{"compound": "Ni₅InGa₂", "space_group": "I4/mmm, #139", "method": "r2SCAN meta-GGA", "average partial charge on nickel by Bader partitioning [e]": -0.24, "average partial charge on indium by Bader partitioning [e]": 0.52, "average partial charge on gallium by Bader partitioning [e]": 0.34}
{"compound": "RuIr₆Ga", "space_group": "P4/mmm, #123", "method": "r2SCAN meta-GGA", "average partial charge on ruthenium by Bader partitioning [e]": 0.45, "average partial charge on iridium by Bader partitioning [e]": -0.23, "average partial charge on gallium by Bader partitioning [e]": 0.93}
{"compound": "W2Rh5Pt5", "space_group": "C2/m", "method": "r2SCAN meta-GGA", "average partial charge on tungsten by Bader partitioning [e]": 1.34, "average partial charge on rhodium by Bader partitioning [e]": -0.07, "average partial charge on platinum by Bader partitioning [e]": -0.47}
{"compound": "Sr₂ScNpO₆", "space_group": "P2₁/c, #14", "method": "r2SCAN+U", "average partial charge on strontium by Bader partitioning [e]": 1.62, "average partial charge on scandium by Bader partitioning [e]": 2.10, "average partial charge on neptunium by Bader partitioning [e]": 2.63, "average partial charge on oxygen by Bader partitioning [e]": -1.33}
{"compound": "Ce₃Nd₄SmN₈", "space_group": "R3̄m, #166", "method": "r2SCAN meta-GGA", "average partial charge on cerium by Bader partitioning [e]": 1.85, "average partial charge on neodymium by Bader partitioning [e]": 1.77, "average partial charge on samarium by Bader partitioning [e]": 1.82, "average partial charge on nitrogen by Bader partitioning [e]": -1.80}
{"compound": "C₂₆H₂₀CoN₁₀S₂", "space_group": "C2/m, #12", "method": "r2SCAN+rVV10", "average partial charge on cobalt by Bader partitioning [e]": 1.41, "average partial charge on carbon by Bader partitioning [e]": 0.38, "average partial charge on nitrogen by Bader partitioning [e]": -1.36, "average partial charge on hydrogen by Bader partitioning [e]": 0.10, "average partial charge on sulfur by Bader partitioning [e]": 0.14}
{"compound": "NaZn₃(CO₃)₄", "space_group": "R32, #155", "method": "r2SCAN meta-GGA", "average partial charge on sodium by Bader partitioning [e]": 0.90, "average partial charge on zinc by Bader partitioning [e]": 1.49, "average partial charge on carbon by Bader partitioning [e]": 2.41, "average partial charge on oxygen by Bader partitioning [e]": -1.25}
{"compound": "Y₂RhIr₄Ge₃", "space_group": "P4̄m2, #115", "method": "r2SCAN meta-GGA", "average partial charge on yttrium by Bader partitioning [e]": 1.85, "average partial charge on rhodium by Bader partitioning [e]": -0.25, "average partial charge on iridium by Bader partitioning [e]": -1.09, "average partial charge on germanium by Bader partitioning [e]": 0.30}
{"compound": "Li₂EuSiO₄", "space_group": "I4̄2m, #121", "method": "r2SCAN meta-GGA", "average partial charge on lithium by Bader partitioning [e]": 0.89, "average partial charge on europium by Bader partitioning [e]": 1.57, "average partial charge on silicon by Bader partitioning [e]": 3.29, "average partial charge on oxygen by Bader partitioning [e]": -1.66}
{"compound": "InTeBr", "space_group": "P2₁/c, #14", "method": "r2SCAN+rVV10", "average partial charge on indium by Bader partitioning [e]": 0.99, "average partial charge on tellurium by Bader partitioning [e]": -0.40, "average partial charge on bromine by Bader partitioning [e]": -0.59}
{"compound": "Sr2Pd6GaGe", "space_group": "C2/m", "method": "r2SCAN meta-GGA", "average partial charge on strontium by Bader partitioning [e]": 1.44, "average partial charge on palladium by Bader partitioning [e]": -0.57, "average partial charge on gallium by Bader partitioning [e]": 0.34, "average partial charge on germanium by Bader partitioning [e]": 0.20}
{"compound": "TlAsS₂O₈", "space_group": "R3̄, #148", "method": "r2SCAN meta-GGA", "average partial charge on thallium by Bader partitioning [e]": 0.89, "average partial charge on arsenic by Bader partitioning [e]": 1.96, "average partial charge on sulfur by Bader partitioning [e]": 4.05, "average partial charge on oxygen by Bader partitioning [e]": -1.37}